## (11-20)-oriented CuAgCl2 surface in #156, 7.9 Å thick film
HSE06 results
electron affinity χ: 3.7 eV

## Mg4SnSi3N8 in R3m
PBE results
remark: doubtful
ε_s: 11